Computed values

AuTa₄C₂As (P-6m2) (+1.6% equibiaxial strain in (0001)) was studied in PET-MAD-S 1.6 (machine-learned potential), where its strain energy Es equals 5.676 meV/atom and its ⟨σ∥⟩ (tension positive) equals 3.996 GPa.
CF₄ phase II was studied in DD-PBE0, where its calculated band gap Eg equals 17.3 eV.